- tetragonal SrRhSi (strontium rhodium silicide) [P4/nmm, #129]: PBEsol bulk modulus 39 GPa
- Mg2AlIn3Se8 [R-3m]: PBEsol bulk modulus 59 GPa
- tetragonal ZnGa2SnN4 (zinc gallium tin nitride) [I-4, #82]: PBEsol bulk modulus 168 GPa
- LaPdGa2Si [I4mm]: PBEsol bulk modulus 99 GPa
- monoclinic ordered AsSeI0.25Br0.75 [Cm, #8]: HSE06+D3(BJ) bulk modulus 25 GPa
- tetragonal Mg-Sc-Ru compound Mg3Sc4Ru [P4/mmm, #123]: SevenNet-0 (machine-learned potential) (remark: doubtful: it relaxed to a cell whose proportions differ from the given one's by over 8%) bulk modulus 65 GPa
- rhombohedral ordered Sr1.5Ca0.5NF [R-3m, #166]: PBEsol bulk modulus 64 GPa
- SrZnGa2Sn [Imm2]: PBEsol bulk modulus 54 GPa
- monoclinic La4Te2Se2H3F [Cm, #8]: PET-MAD-S 1.6 (machine-learned potential) bulk modulus 67 GPa
- tetragonal Ti-Mo-W-Al compound TiMoWAl [P4mm, #99]: PET-OMat-S (machine-learned potential) bulk modulus 173 GPa
- cubic ordered Mg0.5Zn0.5Cu2 [F-43m, #216]: HSE06 bulk modulus 94 GPa
- trigonal Cu2ZrAs2 (copper zirconium arsenide) [P-3m1, #164]: PBEsol bulk modulus 125 GPa